Calculated properties

When Ge$_2$BiSbSe$_5$ [Cm, #8] is calculated with PET-OMat-S (machine-learned potential), the mixing enthalpy with respect to Cm Ge$_2$Sb$_2$Se$_5$ and Cm Ge$_2$Bi$_2$Se$_5$ is 0.836 meV per atom.